DFT results

| Formula | Space group | Case | Method | Energy of formation [eV per atom] | lab value |
|---|---|---|---|---|---|
| TiW₇Si₁₃N₂₈ | R3, No. 146 | - | DFT-r2SCAN | -1.1 | - |
| NiAs-type TiSb | P63/mmc | no spin | DFT-r2SCAN | -0.6 | TiSb (P63/mmc): formation enthalpy = -0.7286 eV/atom (combustion calorimetry) |
| IrPd₂₀AgGe₈Te₆ | Cm, No. 8 | - | DFT-r2SCAN | -0.4 | - |
| GdAl₂₃TiSi₅O₄₈ | Pm, No. 6 | - | DFT-r2SCAN | -3.2 | - |
| HfSn₂GeO₈ | I4̄2m, No. 121 | - | DFT-r2SCAN | -2.3 | - |
| CsLiZn₁₀Al₂ | I4/m, No. 87 | - | r²SCAN+rVV10 | -0.1 | - |
| Y₃BiO₃ | C2/m, No. 12 | - | DFT-r2SCAN | -3.1 | - |
| zirconium silicon selenide | I4/mmm, No. 139 | - | r²SCAN+rVV10 | -1.2 | - |
| Rb₃₁Ga(BF₄)₂Br₂₄Cl₆ | Cmm2, No. 35 | - | r²SCAN+rVV10 | -2.2 | - |
| Li4MgGa2SnO8 | P43212 | - | DFT-r2SCAN | -2.2 | - |
| CrV₅F₂₄ | P1̄, No. 2 | - | r²SCAN+rVV10 | -3.1 | - |
| KW3Te3 | R-3 | - | r²SCAN+rVV10 | -0.1 | - |